## Cs2Zn3TeS3 (Cc, No. 9)
HSE06 results
computed band gap: 3.42 eV

## MgNiZn2 (F-43m, No. 216)
r2SCAN results
computed band gap: 0.00 eV

## KMo(CO3)2 (R-3, No. 148)
r2SCAN results
computed band gap: 2.27 eV

## MgAu2In (Fm-3m)
PBE results
computed band gap: 0.00 eV